DFT results

[r2SCAN] Si [Fd3̄m], CTB on (111), p = 2×10²⁰ cm⁻³: excess volume per unit fault area, ΔV/A = 0.025 Å
[r2SCAN+rVV10] Si₃N₄ (amorphous), one Kr atom, at the migration bottleneck of one model cell, inside a ring containing 5 Si and 5 N, centre 1.04 Å from the nearest atom of the guest-free glass, minimum guest–host distance 2.20 Å (Kr–Si) (remark: a learned potential made the glass; bonds of the glass change): jump length across the barrier = 6.2 Å, maximum host-atom displacement between the endpoints of the migration step = 0.4 Å, single-jump E_a from the less stable side (coarser settings) = 4.00 eV, single-jump E_a from the more stable side (coarser settings) = 4.42 eV
[a mean-field microkinetic model on optB88-vdW//rev-vdW-DF2 (worse than guessing on published processes)] Ru(TMM)(CO)₃/HI thermal ALD of Ru on Ru(0001) with an added H₂ step after each HI pulse, doses: 10 Pa for 2 s then 100 Pa for 10 s then 100 Pa for 10 s, with 5 s purges, tmm: trimethylenemethane (remark: this model missed its lab check; the model has no sink for the precursor's carbon, so any that stays limits growth; unlimited, CVD-like growth from an endless supply of gas, with solid C favoured; the precursor alone deposits more if its residues can form a compound): net Ru growth per cycle at 400 °C = 6.2 atoms/nm²
[ωB97M-V/SMD//B3LYP-D4] the third transition state in the aqueous cleavage of the Si-N bond of SiF3-NHSiH3 (a cluster model of silicon nitride) by acetic acid, 3 further explicit waters, etchant at 1 mol/L, associative path; at this point: H transfer: Si(central)–N(leaving) Wiberg index = 0.62, net atomic charge of the silicon centre from intrinsic atomic orbitals = 1.99 e, IAO partial charge of the leaving nitrogen atom = -1.08 e
[PBEsol] ZrO₂:Y,Nb (6.25 and 6.25 cat%, respectively) in the monoclinic P21/c phase, fully relaxed, single Zr₂₈Y₂Nb₂O₆₄ SQS (remark: not checked against measurements): ΔE relative to the polar Pca2_1 phase = -46.0 meV per formula unit
[HISS] fluorine incorporated in place of oxygen in an amorphous oxide of In, Ga and Zn in the atomic ratio 4:1:1, at an O site with original In–O bond lengths of 2.07, 2.10 and 2.23 Å, E_F at the CBM, referenced to ½F₂ and ½O₂ (remark: a learned potential made the glass; not checked against measurements; one site in one model): E_form, charge state +1 = -1.42 eV
[transition-state theory on rev-vdW-DF2//r2SCAN+rVV10] amorphous SiO₂ with 4.1 OH/nm², reaction O-[C5H13O2Si]* + Mo(NtBu)2(NMe2)2 → O-Mo(NtBu)2(NMe2)* + [C5H13O2Si]NMe2 (Mo(NtBu)2(NMe2)2 = bis(tert-butylimido)bis(dimethylamido)molybdenum) at a full inhibitor layer of trimethoxy(propyl)silane (bound by Si(nPr)(OMe)3 + H* → SiC5H13O2* + CH4O; 2.8 per nm²), 1.45 nm² slab cell, gas phase at 10 Pa (remark: not checked against measurements; from a constrained structure, not a true saddle; one patch of a glass that a learned potential made; the final products' energy is unknown; the slab has a lower form; with estimated vibrations): log10 of the site-normalized net reaction rate in s⁻¹ at 150 °C, with competing channels neglected = -60.9, log10 of the site-normalized net reaction rate in s⁻¹ at 250 °C, with competing channels neglected = -50.8, log10 of the site-normalized net reaction rate in s⁻¹ at 350 °C, with competing channels neglected = -43.9
[HSE06] lithium- and silicon-codoped wurtzite AlN, with 12.5% and 25% of cation sites occupied, respectively, zero stress, one Al₃₀Si₁₂Li₆N₄₈ special quasirandom structure (SQS), single-domain (remark: not checked against measurements): elastic constant C11 = 369 GPa, elastic constant C12 = 122 GPa, elastic constant C13 = 100 GPa, elastic constant C33 = 351 GPa, elastic constant C44 = 115 GPa
[r2SCAN] 4H-SiC, Cᵢ defect, total magnetic moment 2 μB for q = 0 and 1 μB for q = -1, metastable configuration at q = 0 (remark: such values missed their lab check): PL band width W(0 K) for hole capture by the -1 state = 0.46 eV
[r2SCAN] reduced-density amorphous InGaZnO₄ (ρ = 5.53 g cm⁻³), O atom (bonded to 2 In and 2 Ga; 3.42 Å from the defect) at an O vacancy holding one H (charge -1; as H on metal; the missing O was bonded to 2 In and 1 Ga; nearest metals In at 1.4 Å, In at 2.1 Å, Ga at 2.7 Å, Ga at 3.2 Å and Zn at 3.2 Å) (remark: such values missed their lab check; a learned potential made the glass; it may ionize in a larger cell; metals trap two of the electrons, and in HSE06 such forms are almost never as stable as charge +1): C_Q(¹⁷O) = -3.10 MHz, η (EFG) = 0.85
[RPBE] Ta [Im3̄m], under (112)[111̄] shear, all other stress components relaxed (remark: the same calculation in r2SCAN missed its lab check; the structure may change to another form before the highest stress; the functionals may not fail in the same way): τ_ideal (true shear stress, first peak) = 13.3 GPa
[r2SCAN] cubic BN, nearest-neighbor C(B)–Hᵢ pair, lowest-energy structure taken separately for each charge (remark: not checked against measurements): lowest principal value of the defect elastic dipole, q = -2, Fermi energy at the valence-band maximum (expansion positive) = 6.7 eV, intermediate principal component of the defect elastic dipole in charge state -2, Fermi energy at the valence-band maximum, positive for a defect that expands the host = 26.1 eV, largest principal value of the elastic dipole tensor in charge state -2 with the Fermi level at the VBM (positive for lattice expansion) = 47.2 eV